At the HSE06+D3(BJ) level, rhombohedral AsPS6Sr2 in #146 shows a B_0 of 28 GPa.

According to WC, tetragonal AlIrTa in #107 has a formation energy of -0.61 eV/atom.

At the GGA-PBEsol level, rhombohedral Cd5Se4Te in #166 shows a formation energy of -0.43 eV/atom.

According to LMBJ, rhombohedral InO12Sc6Y in #148 has a conduction-band effective mass of 2.57 m_e.

At the SevenNet-l3i5 (machine-learned potential) level, cubic Ca6Ge2O in #225 shows a lowest optical-branch frequency at the BZ center (negative for an imaginary mode) of -90.64 cm⁻¹.

According to HSE, SnGe5Pb2 in R3m has an average volume per atom of 29.3 Å³ per atom.

At the r2SCAN+rVV10 level, VMn3Ge2C2 in P3m1 shows an average DOS within approximately ±0.2 eV of the Fermi level of 0.302 states/eV per atom, a spin polarization near the Fermi level of -50.20 % and a largest local spin magnetic moment μ_spin of 2.348 Bohr magnetons.

At the PET-MAD-S 1.6+D3(BJ) (machine-learned potential) level, YSO in Cmce shows a lowest optical-branch frequency at the BZ center (negative for an imaginary mode) of 118.3 cm⁻¹, an isotropic average of the lattice thermal conductivity tensor at 300 K of 6.888 W/mK and an average κ_L at 300 K (isotopically pure) of 6.910 W/mK.

According to vdW-DF-C09, monoclinic InSe in #12 has an average volume per atom of 29.6 Å³ per atom.

According to PBEsol+DMFT, orthorhombic Co3Ga2Ge in #65 has a largest persistent d-electron local moment in the paramagnet of 0.326 Bohr magnetons, a largest equal-time local magnetic moment of any d shell of 1.379 Bohr magnetons and a m*/m_band of 1.619.

According to PET-MAD-S 1.6 (machine-learned potential), RbTlAu2Te2 in C2/m has a highest zone-center phonon frequency of the computed cell of 149.9 cm⁻¹.

According to r2SCAN+D3(BJ)-ATM, hexagonal BaMgOS in #186 (on the lattice of BaCdOS) has an ε_s of 9.9.